Simulation summary

We ran r2SCAN+SOC on InCu₂SnBi (space group C2/m, #12) (on the lattice of InAu2SnBi) and found that its density of states N(E) averaged over approximately EF ± 0.2 eV is 0.403 states/eV per atom.
We ran PBEsol on MgSnO₂ (space group Pmmn, #59) (remark: doubtful) and found that its directionally averaged hole effective mass (harmonic mean) is 0.939 m_e.
When CdGaSbTe (space group R3m, #160) is calculated with optB88-vdW, the volume is 33 A^3/atom.
When NbPt3 (space group Pmmn) is calculated with SCAN (remark: doubtful: it includes the strain energy of another functional's geometry), the E_form is -0.8 eV per atom.
We ran HSE06+D3 on C₂HgN₂Se₂ (space group C2/m, #12) (on the lattice of C2HgN2S2) and found that its ⟨dNN⟩ is 1.538 angstrom and its mean distance between the Se site and its first-shell neighbors is 1.800 angstrom.
We ran LDA on K₂CdSiS₄ (space group I-42m, #121) (remark: doubtful: it includes the strain energy of another functional's geometry) and found that its E_form is -0.9 eV per atom.
When Mn₄PtPd₂Ni₃ (space group P4mm, #99) is calculated with PBEsol, the computed bandgap energy is 0.0 eV.
In the lab, unstrained Cu2GeSe3 (diamond type) shows a band gap of 0.8 eV. When Cu₂GeSe₃ (space group Cmc2₁, #36) (-0.5% biaxial strain in the (010) plane) is calculated with HSE06, the computed bandgap energy is 1.0 eV.